Computed values

crystal  space group  theory  result
Zr2Ge3  #71  r2SCAN meta-GGA  mass per unit volume 7.16 g/cm³; energy above the convex hull of competing phases 49 meV/atom; energy of cohesion 5.28 eV atom⁻¹; Fermi-level density of states 0.21 per eV per atom
Ga2TiMgLi4  #115  DFT (PBEsol)  mass per unit volume 3.13 g/cm³; energy above the convex hull of competing phases 90 meV/atom; Fermi-level density of states 0.29 per eV per atom